Calculated properties

ordered Hf0.4Zr0.4Ti0.2N (R-3m, No. 166) | DFT (PBE) (remark: doubtful: the k-mesh, or the interpolation on it, may be too coarse) | density of states N(E) averaged over approximately EF ± 0.2 eV: 0.356 states/eV per atom
ordered AlTe0.5Se0.25S0.25 (P3m1, No. 156) | PET-OMAD-S+D3(BJ) (machine-learned potential) | heat of formation: -0.4 eV atom⁻¹
InGaAsN (I212121) | DFT (PBEsol) | density: 6.181 g/cm3 | mean nearest-neighbour distance: 2.160 Å | cell parameter a: 5.211 Å | b-axis length: 5.407 Å | c: 10.43 Å | avg. NN distance at the N site (4 neighbors): 2.091 Å
NaLi3H8N4 (C2), at 3 GPa | DFT (PBEsol) | cell parameter a: 7.363 Å | b-axis length: 9.826 Å | c: 4.695 Å | density: 1.434 g/cm3 | mean nearest-neighbour distance: 1.300 Å | d_min(N–first shell): 1.029 Å
ordered Ta0.5Nb0.5Mo (C2/m, No. 12) | PET-OMat-S (machine-learned potential) | frequency of the lowest Γ-point optical mode (negative values denote imaginary frequencies): 139.9 cm^-1
cubic potassium tantalum oxide | HSE06@PBE | calculated VBM–CBM gap: 4.0 eV; vs observed: band gap = 3.5 eV (n-type)
ordered KTa0.5Nb0.5O3 (P4/mmm, No. 123), -2.4% uniaxial strain along [001] | HSE06 hybrid DFT | calculated VBM–CBM gap: 2.8 eV; vs observed: unstrained KTa0.5Nb0.5O3 (alloy): band gap = 3.6 eV
YInGa2O6 (R3, No. 146) | SevenNet-l3i5 (machine-learned potential) | frequency of the lowest Γ-point optical mode (negative values denote imaginary frequencies): 136.5 cm^-1